DFT results

| Crystal | Space group | Case | Functional | Calculated band gap [eV] |
|---|---|---|---|---|
| TiV2(10-10) slab | P63/mmc | 13.0 Å film | SOGGA | 0.00 |
| FeTa2O6(010) slab | C2/m | 5.6 Å film | HSE06 hybrid DFT | 2.66 |
| La3O8 | P-31m | - | HSE06 hybrid DFT | 0.00 |
| Co3Ni(111) slab | Pm-3m | 6.0 Å film | rev-vdW-DF2 | 0.00 |